Simulation summary

1. TaNbCN in P3m1, Se on the C site (Se_C), 1 in 9: DFT-PBEsol lattice constant a 3.037 Å, lattice constant c 5.531 Å, mean distance from the doped site to its 6 nearest neighbours 2.410 Å, change in volume per atom 3.383 %
2. TaWSSe3 in P3m1, Bi on the Ta site (Bi_Ta), 1 in 4: PBE+D3(BJ) lattice constant a 3.388 Å, lattice constant c 12.56 Å, mean distance from the doped site to its 6 nearest neighbours 2.739 Å, change in volume per atom 4.394 %
3. GeSiCSn in P3m1, under -3% of biaxial strain in the (0001) plane (on the ordered crystal's own axes): DFT-PBEsol lattice constant a 3.594 Å, lattice constant c 6.252 Å
4. SiSe2 in Ibam, Cl on the Se site (Cl_Se), 25% Cl: PBE+D3(BJ) lattice constant a 5.650 Å, lattice constant b 9.736 Å, lattice constant c 6.348 Å, mean distance from the doped site to its 2 nearest neighbours 2.661 Å, change in volume per atom 5.420 %
5. HfTi2N3 in Immm: DFT-PBE lattice constant a 3.091 Å, lattice constant b 4.373 Å, lattice constant c 9.262 Å, density 8.390 g/cm³, mean distance to the nearest neighbour 2.149 Å, shortest distance between two atoms 2.130 Å
6. ilmenite-type ZnGeO3 in R-3: DFT-PBE lattice constant a 5.042 Å, lattice constant c 14.06 Å [experimental value: a = 4.957, c = 13.86 Å (ilmenite type, high-pressure phase)]
7. Pt4Pd2Si3 in Amm2: DFT-PBE lattice constant a 3.568 Å, lattice constant b 11.01 Å, lattice constant c 6.733 Å, density 13.53 g/cm³, mean distance to the nearest neighbour 2.456 Å, mean distance from Pd to its 12 nearest neighbours 2.750 Å
8. Cd4Te3Se in P-43m: DFT-PBEsol lattice constant a 6.392 Å
9. Na3Cl2Br in P-6m2: DFT-PBE lattice constant a 4.009 Å, lattice constant c 10.64 Å, density 2.465 g/cm³, mean distance to the nearest neighbour 2.891 Å, shortest distance between two atoms 2.867 Å
10. InGa4As5 in I-4: DFT-PBEsol lattice constant a 9.078 Å, lattice constant c 5.748 Å
11. TiPdZn2 in P4/mmm, In on the Zn site (In_Zn), 6.25% In: DFT-PBEsol lattice constant a 3.016 Å, lattice constant c 6.428 Å, mean distance from the doped site to its 13 nearest neighbours 2.850 Å, change in volume per atom 1.565 %
12. Cd3ZnTe4 in P-43m, Au on the Zn site (Au_Zn), 1 in 4: DFT-r2SCAN lattice constant a 6.449 Å, mean distance from the doped site to its 4 nearest neighbours 2.733 Å, change in volume per atom 0.225 %
13. Ta2O5 in P2/m, F substituting for O (site 1 of 3), 1 in 20: DFT-PBE lattice constant a 3.866 Å, lattice constant b 3.916 Å, lattice constant c 6.846 Å, mean distance from the doped site to its 2 nearest neighbours 2.044 Å, change in volume per atom 0.381 %
14. MgCdSn2O6 in R3, Al substituting for Sn (site 1 of 2), 12.5% Al: DFT-PBEsol lattice constant a 5.352 Å, lattice constant c 14.37 Å, mean distance from the doped site to its 6 nearest neighbours 1.956 Å, change in volume per atom -2.088 %
15. Bi2V2O7Cl in P1, far pair: DFT-r2SCAN lattice constant a 7.043 Å, lattice constant b 7.148 Å, lattice constant c 7.679 Å, shortest distance between the two Cl atoms 4.041 Å
16. Mg4OF6 in P42/nmc: DFT-PBEsol lattice constant a 6.808 Å, lattice constant c 4.885 Å, density 3.333 g/cm³, mean distance to the nearest neighbour 2.007 Å, mean distance from Mg to its 7 nearest neighbours 2.105 Å